Q: What does hybrid DFT (HSE06) give for Cu2CdGeS2Te2 (Fmm2)?
A: The effective mass of electrons is 0.13 m₀.

Task: estimate the DFT (r2SCAN) result for AgGa2BiTe2 (I-4m2, no. 119).
Answer: average volume per atom 31.3 Å³/atom

Q: What does DFT (r2SCAN) give for V3Ru2Ir (C2/m)?
A: The average DOS within approximately ±0.2 eV of the Fermi level is 1.275 states/eV per atom.

Q: What does PET-OMAD-S (machine-learned potential) give for MgCd2S2Te (P3m1, no. 156) (3 GPa) (remark: without LO-TO splitting)?
A: The highest Γ-point phonon frequency is 322 cm⁻¹.